We ran r2SCAN+rVV10 on In4GeSb2Te [I-42m] and found that its B_0 is 45 GPa.